Simulation summary

[rev-vdW-DF2] Ca2YZn3, film, in (110) orientation,, about 8 Å thick, with Sr for the outermost Ca: mean density of states in a window of roughly ±0.2 eV centred on E_F = 0.973 states/eV per atom
[HSE06] Cu4PdSb3Sr2 (C222), Ga_Sb defect (4-fold site), 1 in 9: mean density of states in a window of roughly ±0.4 eV centred on E_F = 0.228 states/eV per atom
[HSE06] spinel Mg2O4V, Ag_Mg defect, 1 in 8: net spin magnetisation per cell = 3 μB, largest single-site spin moment (m_max) = 0.938 μB
[AM05] Al5GaInP7 (R3m), Al_P^{×} defect (site 5 of 7), 42-atom cell, from the pure elements (remark: doubtful: it includes the strain energy of another functional's geometry): E_form = 4.10 eV
[PET-OMat-S (machine-learned potential)] PdRuZr2 (P4/mmm): V/N = 18.2 Å³ per atom
[r²SCAN] AlC2Ta3 MAX phase, Hf_Ta defect (3-fold site), 16.7% Hf: unit-cell parameter a = 3.128 Å, unit-cell parameter c = 19.16 Å, average distance from the dopant site to its 3 nearest neighbors = 2.217 Å, relative change in volume per atom = 2.427 %
[r²SCAN] As2Rh2Sr (P2_1/c): mean density of states in a window of roughly ±0.4 eV centred on E_F = 0.398 states/eV per atom
[PBEsol+D3(BJ)] Ca4H14Mg3 (P-62m), Ca_Mg^{×} defect, 63-atom cell, from the pure elements (remark: doubtful: it includes the strain energy of another functional's geometry): E_form = -0.58 eV